{"compound": "intermetallic BaPt₂Cd₂", "space_group": "I4/mmm", "system": "at 3 gigapascals", "method": "HSE06", "lowest optical phonon at the zone centre (negative if imaginary) [cm⁻¹]": 71.18}
{"compound": "intermetallic ZrAu₄Zn₃", "space_group": "P4/mmm", "method": "PBEsol", "lowest optical phonon at the zone centre (negative if imaginary) [cm⁻¹]": 44.26}